First-principles data

Within r²SCAN, CuAuSe2S2 [P21/m] is found to have a mean atoms-in-molecules (AIM) basin volume for Cu of 14.3 Å^3, a mean atoms-in-molecules (AIM) basin volume for Au of 21.1 Å^3, a mean atoms-in-molecules (AIM) basin volume for Se of 24.0 Å^3 and a mean atoms-in-molecules (AIM) basin volume for S of 22.2 Å^3.

SrCuZnAl [#160] was studied in r²SCAN, where its Drude plasma frequency equals 5.23 eV, its square root of the mean-square Fermi velocity equals 7.80 ×10⁵ m/s, its ρ_0λ product equals 15.1 ×10⁻¹⁶ Ω m², its min. plasma freq. equals 3.20 eV, its max. plasma freq. equals 5.99 eV and its resistivity scaling figure of merit ρλ for the best axis equals 12.0 ×10⁻¹⁶ Ω m².

Within r²SCAN+rVV10, Sr3La2PuTe6 [C2/m] is found to have a formation enthalpy of -1.84 eV/atom.

K3LiIrO4 [#15] was studied in r²SCAN shifted to the HSE06 gap, where its computed absorption onset energy minus bandgap equals 0.07 eV, its optical absorption edge at 10 μm⁻¹ (direct transitions only) equals 3.03 eV, its coefficient of direct absorption for 589 nm light equals 0.00 per μm and its ideal solar cell efficiency for a 0.5 μm thick absorber with direct absorption only equals 4.3 %.

Cs2OsCl5F [#107] was studied in r²SCAN+rVV10, where its effective mass of conduction electrons within the a–b plane equals 26 mₑ.

Within HSE06, C6H18O8P2Zn [#15] is found to have a computed direct gap E_g^dir of 7.22 eV and a computed band gap with SOC of 7.20 eV.

Within r²SCAN, La2MgIr3Sb4 [#115] is found to have an unscreened plasma energy of the conduction electrons of 3.78 eV, a minimum principal-axis bare plasma energy ħω_p,min of 2.63 eV, a lowest plasmon energy of 15.55 eV, a fraction of incident sunlight absorbed by an opaque specimen of 51 %, a luminous transmittance T_lum for a 10 nm thin film of 34 % and a spectral width of the hyperbolic regime of 0.00 eV.

Within r²SCAN, Ni2PtGe [#140] is found to have a n(Ge 4p) per atom summed over filled states of 2.9 and a Ge 4p-band center vs. E_F (occupied states) of -5.18 eV.

FeZrBr6 [#15] was studied in r²SCAN+U+rVV10, where its electric field gradient (EFG) V_zz at iron nuclei equals 19.9 ×10²¹ V/m², its iron electric field gradient (EFG) asymmetry parameter equals 0.10, its electric field gradient (EFG) V_zz at zirconium nuclei equals 0.71 ×10²¹ V/m², its zirconium electric field gradient (EFG) asymmetry parameter equals 0.44, its magnitude of the Zr quadrupole coupling constant equals 3.04 MHz and its max. NQR freq. (Zr) equals 0.880 MHz.

La2Au3Ga [Imm2] was studied in r²SCAN, where its n(La 5d) per atom summed over filled states equals 2.1, its La 5d-band center vs. E_F (occupied states) equals -2.58 eV, its n(La 4f) per atom summed over filled states equals 0.2, its La 4f-band center vs. E_F (occupied states) equals -2.07 eV, its n(Au 5d) per atom summed over filled states equals 9.6 and its Au 5d-band center vs. E_F (occupied states) equals -4.96 eV.

Within r²SCAN+rVV10, C12H14Cu3I3N4S [#2] is found to have a C–H nearest-neighbor distance of 1.09 Å, a C–N nearest-neighbor distance of 1.33 Å, a C–S nearest-neighbor distance of 1.81 Å, a Cu–N nearest-neighbor distance of 2.00 Å and a Cu–I nearest-neighbor distance of 2.51 Å.

BaGaAl [Cm] was studied in r²SCAN, where its n(Al 3p) per atom summed over filled states equals 2.5 and its Al 3p-band center vs. E_F (occupied states) equals -2.41 eV.

Within r²SCAN, Fe6ZnInN2 [R-3m] is found to have a Fe–N nearest-neighbor distance of 1.94 Å, a Fe–In nearest-neighbor distance of 2.69 Å and a Fe–Zn nearest-neighbor distance of 2.69 Å.

Within r²SCAN, SrLaSn2 [Pmc21] is found to have a Drude plasma frequency of 2.30 eV, a square root of the mean-square Fermi velocity of 3.25 ×10⁵ m/s, a ρ_0λ product of 34.4 ×10⁻¹⁶ Ω m², a min. plasma freq. of 1.39 eV, a max. plasma freq. of 3.43 eV and a resistivity scaling figure of merit ρλ for the best axis of 17.0 ×10⁻¹⁶ Ω m².

Within r²SCAN, CuF3 [#204] is found to have a mean atoms-in-molecules (AIM) basin volume for Cu of 6.9 Å^3 and a mean atoms-in-molecules (AIM) basin volume for F of 13.1 Å^3.

Mg2As [#139] was studied in r²SCAN, where its spectral reflectance R(λ) at 450 nm equals 42 %, its spectral reflectance R(λ) at 550 nm equals 53 %, its spectral reflectance R(λ) at 633 nm equals 46 % and its spectral reflectance R(λ) at 650 nm equals 45 %.